Calculated properties

Task: estimate the r2SCAN+rVV10 result for the etch step (*Si)2(*SiH)SiCl + HCl(g) → (*Si)(*SiH)SiCl2 + *SiH (HCl breaking the Si-Si back bond) on Si(100)-(2×1):H with one H on each dimer atom (1.18 nm² cell) (remark: not checked against measurements; other bonds change too).
Answer: reaction energy from the separated reactants to the product -0.14 eV

Task: estimate the r2SCAN on HSE06 geometries result for Ni on the In site (Ni_In) in bixbyite In2O3 (charge 0, spin 1/2, on the In site with 6 O at a mean 2.18 Å, about Ci symmetry, nucleus: O with 1 Ni at 1.96 Å and 3 In at 2.19 to 2.25 Å, 1.96 Å from the atom with the most spin, mean of 2 alike).
Answer: quadrupolar coupling constant χ of oxygen-17 -4.53 MHz and N↑ − N↓ in the atom's Voronoi cell -0.029 electrons

Q: What does r2SCAN-D4//ωB97X-D3(BJ) give for the gas-phase ion-pair formation e⁻ + Y(vinyl)Cl2 → Y(vinyl)Cl⁺ + Cl⁻ + e⁻ (remark: not checked against measurements)?
A: The thermodynamic threshold (T = 0 K) is 7.70 eV.

Q: What does r2SCAN+rVV10 give for a 4-atom Ti cluster on graphene (lowest form found, unreacted with the surface) (remark: this method missed its lab check)?
A: The binding energy per atom relative to isolated adatoms (positive = bound) is 1.29 eV, the adatom detachment energy (one atom, final state an isolated adatom) is 1.80 eV, the energy per atom above the bulk-metal reference is 2.11 eV, the mean adsorption energy per atom relative to free atoms (positive = exothermic) is 2.76 eV and the E_frag (2 + 2 atoms, fragments adsorbed) is 2.16 eV.

Task: estimate the ωB97M-V/SMD//B3LYP-D4 with no outer waters result for aqueous [Cu(H2O)6]²⁺ (octahedral, doublet).
Answer: lowest Cu–H2O bond order (Wiberg) 0.07 and maximum copper–water bond order (Wiberg) 0.18

Q: What does ωB97X-D3(BJ) give for gaseous VCl2 (name: vanadium dichloride)?
A: The ZPE correction is 0.056 eV.

Q: What does ωB97X-D3(BJ) give for gaseous ZnEt(SH) (name: ethyl(sulfanyl)zinc)?
A: The Hirshfeld atomic charge of Zn is 0.47 e, the Hirshfeld partial charge on the ethyl (Et) ligand is -0.21 e and the Hirshfeld (stockholder) charge of the sulphanyl (SH) ligand is -0.27 e.

Task: estimate the B2GP-PLYP-D3(BJ)//ωB97X-D3(BJ) result for gaseous As(OH)2 (name: dihydroxoarsenic) (remark: not checked against measurements).
Answer: vertical ionisation energy (VIE) 7.76 eV, adiabatic ionization energy 7.47 eV, vertical EA 0.16 eV, adiabatic EA 0.72 eV and negative-ion vertical detachment energy 0.95 eV

Q: What does RPBE//rev-vdW-DF2 give for MoO(CH2CHCH2)* on Mo(321) (remark: the same calculation in rev-vdW-DF2 missed its lab check)?
A: The formation energy ΔEf with respect to solid molybdenum and gaseous CH4, H2O and H2 is 1.44 eV.

Task: estimate the optB88-vdW//r2SCAN+rVV10 result for the reaction Hf(NMe2)4 → Hf(NMe2)3* + NMe2* (Hf(NMe2)4 = tetrakis(dimethylamido)hafnium) at a full inhibitor layer of benzotriazole (bound by benzotriazole → C6H4N3* + ½ H2; 4.7 per nm²), less one molecule per cell, on clean Cu(111) surface (1.48 nm² cell) (remark: not checked against measurements; from a constrained structure, not a true saddle; the inhibitors move aside, over an unknown barrier).
Answer: ETS relative to the separated reactants 2.02 eV and activation barrier from the adsorbed state 2.90 eV

Task: estimate the HSE06 ΔSCF on r2SCAN geometries result for a hydroxyl's O at interstitial H (charge -1; with two electrons trapped on metals) in amorphous 1:1:4 indium-gallium-zinc oxide (remark: a learned potential made the glass; most sites may ionize in a larger cell; some sites aren't minima in HSE06; some sites include a lasting rearrangement of the glass; most sites are probably less stable than at charge +1).
Answer: O 1s binding energy shift scatter (1σ, 16 sites) 0.61 eV

Task: estimate the ωB97X-D3(BJ) result for gaseous ICl2⁻ (singlet, anion of: iodine dichloride).
Answer: Hirshfeld atomic charge of I -0.07 e and partial charge per Cl atom (Hirshfeld) -0.46 e

Task: estimate the PBE0-D3(BJ)/SMD//B3LYP-D4 with no outer waters result for the aqueous conversion of [MnF(OH)(H2O)4]⁺ (octahedral, quintet) to [MnF(OH)(H2O)3]⁺ (square pyramidal, quintet) (balanced by liquid water) (remark: not checked against measurements).
Answer: standard ΔG at 25 °C 18.9 kJ/mol

Task: estimate the DFT-HSE06 result for Mo_S + V_S (same atomic plane) in a free-standing 2H-MoS2 ML (remark: such sites, shapes and spins missed their lab check).
Answer: total magnetic moment (spin only) in charge state +1 1 μB

Task: estimate the rev-vdW-DF2 result for the CH2NH2* → CH2* + NH2* reaction on aluminum-terminated γ-TiAl(110).
Answer: d(C–N) at the transition state for the bond being cleaved 1.93 Å, ν‡ (magnitude of the imaginary frequency, fixed slab) 460 cm^-1, total net Bader charge of the adsorbed species in the TS geometry -1.19 e and ZPVE correction to the forward barrier height -0.14 eV

Q: What does a collision-limit estimate on ωB97M(2)//PBE0-D3(BJ) give for the gas-phase reaction Pd(PF3)3 → Pd(PF3)2 + PF3 (remark: not checked against measurements)?
A: The upper bound on log10(k∞/s⁻¹) at 200 °C is 6.4, the upper bound on log10(k∞/s⁻¹) at 300 °C is 8.4 and the upper bound on log10(k∞/s⁻¹) at 400 °C is 9.8.

Task: estimate the PBEsol + Boltzmann transport result for OsSi (Pm-3m) (remark: the same calculation in r2SCAN missed its lab check).
Answer: carrier mean free path of the electrons at 295 K, as the ρλ product over the electron-phonon resistivity 36.8 nm and current-weighted electron mean free path at 295 K 42.3 nm

Q: What does r2SCAN+rVV10//rev-vdW-DF2 give for the H-transfer step from adsorbed CH3N(C)CH2 to the Ru(0001) surface, CH3N(C)CH2* → CH3N(C)CH* + H* (remark: not checked against measurements)?
A: The reaction energy with each species adsorbed separately is -0.11 eV.

Task: estimate the PBEsol ΔSCF on r2SCAN+rVV10 geometries result for a C atom (bonded to 3 C and As) of gaseous (tert-butyl)arsine (AsH2(tBu)) (isolated molecule) (remark: its lab check passed, but lacked some of these elements).
Answer: binding energy Eb of the carbon 1s level with respect to the vacuum level on a scale anchored to one measured peak 290.78 eV and XPS chemical shift of C 1s vs. C bonded to 4 H in CH4(g) -0.06 eV

Q: What does LAK on r2SCAN geometries give for a Ga atom (bonded to 4 O; 2.98 Å from the defect) at interstitial H (charge -1; as H on metal; nearest metals Zn at 1.6 Å, In at 2.0 Å, Zn at 2.5 Å, Zn at 2.5 Å and Ga at 3.0 Å) in amorphous InGaZnO4 (remark: such values missed their lab check; a learned potential made the glass; usually not the lowest form at this charge; the sign means little, as η is near 1)?
A: The ⁷¹Ga quadrupole coupling C_Q (eQV_zz/h) is -9.4 MHz.

Task: estimate the ωB97X-D3(BJ) result for the bimolecular gas-phase insertion step SiH2 + BBr3 → BBr2SiH2Br.
Answer: B···Br distance for the cleaved bond in the product 3.48 Å, Mayer's bond order for the ruptured boron-bromine bond in the reaction product 0.00, length of the newly formed B–Si bond in the product 2.01 Å, product Mayer bond order for the newly created B–Si bond 0.96, length of the newly formed Si–Br bond in the product 2.21 Å and product Mayer bond order for the newly created Si–Br bond 1.14

Q: What does PBEsol on rescaled r2SCAN geometries give for a suspended 0.93 nm diameter [100]-oriented nanowire of RuSi (Pm-3m) (16 atoms per repeat, as Ru8Si8) (remark: functionals differ widely on its moments; its moments gain little, and may vanish with more k-points)?
A: The maximum atomic magnetic moment is 0.00 μB.

Q: What does vdW-DF2 give for Hf(MeCp)2Me(OMe) adsorbed on TiN(111), with a full layer of O in the places of the next N (coverage 0.68 per nm², intact) (remark: an idealized termination; a bond of the surface opens)?
A: The shortest adsorbate–surface O–Ti distance is 1.99 Å.

Task: estimate the PBE0-D3(BJ)//ωB97X-D3(BJ) result for the gas-phase ion-pair formation e⁻ + Zn(allyl)Me → Zn(allyl)⁺ + CH3⁻ + e⁻ (remark: not checked against measurements).
Answer: thermodynamic threshold (T = 0 K) 9.94 eV

Task: estimate the r2SCAN+rVV10 result for a surface O atom (bonded to H and Si, and to Al of the adsorbate; 0.1 Å above the adsorbate-free surface's top heavy atom) beside intact adsorbed AlMe2F on α-cristobalite SiO2(101) surface with 4.9 single silanol groups per nm² (coverage 0.61 per nm²).
Answer: length of the O–H bond 0.97 Å, length of the O–Si bond 1.68 Å and O(surface)-Al(adsorbate) bond distance 1.95 Å

Task: estimate the HSE06 on r2SCAN geometries result for a Ga atom (bonded to 5 O; 3.85 Å from the defect) at interstitial H (charge +1; as a hydroxyl; nearest metals Ga at 2.4 Å, Ga at 2.6 Å, Ga at 2.6 Å, Ga at 2.8 Å and Ga at 3.4 Å) in gallium zinc oxide (amorphous, 5 Ga per 1 Zn) (remark: such values missed their lab check; a learned potential made the glass; includes a lasting rearrangement of the glass).
Answer: ⁷¹Ga quadrupole coupling C_Q (eQV_zz/h) 26.7 MHz

Task: estimate the ωB97M-V//ωB97X-D3(BJ) result for gaseous TiCl3(StBu) (name: (tert-butanethiolato)trichlorotitanium).
Answer: S 3p contribution to the orbital from which the electron is removed in vertical ionisation 74 %, Ti 3d contribution to the orbital from which the electron is removed in vertical ionisation 10 %, Cl 3p contribution to the orbital from which the electron is removed in vertical ionisation 9 %, C 2p contribution to the orbital from which the electron is removed in vertical ionisation 4 % and r_rms of the orbital vacated on vertical ionisation 1.8 Å

Q: What does transition-state theory on rev-vdW-DF2//r2SCAN+rVV10 give for the reaction HfI4 → HfI3* + I* at a full inhibitor layer of butylphosphonic acid (bound by BuPO3H2 → PC4H10O3* + ½ H2; 5.4 per nm²) on bare W(110) (1.48 nm² cell, gas at 10 Pa) (remark: not checked against measurements; from a constrained structure, not a true saddle; with estimated vibrations)?
A: The log10 of the surface reaction rate constant relative to the adsorbed state, k in s⁻¹, T = 250 °C is -68.2.

Task: estimate the RPBE//rev-vdW-DF2 result for the dissociation step AlH(N(CH3)2)(ad) → AlH(ad) + N(CH3)2(ad) on the Al-terminated RuAl(100) slab (remark: this method puts whole depositions too far uphill).
Answer: reaction energy with each species adsorbed separately 0.56 eV

Q: What does DFT-r2SCAN give for Co-doped polar orthorhombic HfO2 (Pca2₁) with Co on 3.12% of cation sites and charge-compensating vacancies on 1.56% of O sites (stress-free, one quasi-random Hf31CoO63 cell, uniform polarization reversal with the polar and spacer layers swapping roles) (remark: not checked against measurements; another path to the same state is lower)?
A: The polarisation switching barrier is 76.0 meV per formula unit.

Q: What does CCSD(T)//ωB97X-D3(BJ) give for the gas-phase dissociation TiFCl2 → TiCl2 + F (remark: not checked against measurements)?
A: The BDE at 0 K is 6.18 eV.

Q: What does DFT-r2SCAN give for an O atom (neighbours In at 2.08 Å (which has 6 O), In at 2.17 Å (5 O), In at 2.18 Å (4 O); 2.82 Å from the defect) at an O vacancy (charge 0; the missing O was bonded to 3 In; nearest metals In at 1.9 Å, In at 1.9 Å, In at 2.0 Å, Ga at 3.5 Å and In at 3.8 Å) in amorphous 3:1:1 indium-gallium-zinc oxide (remark: such values missed their lab check; a learned potential made the glass)?
A: The oxygen-17 quadrupolar coupling C_Q is 5.28 MHz and the quadrupolar asymmetry is 0.60.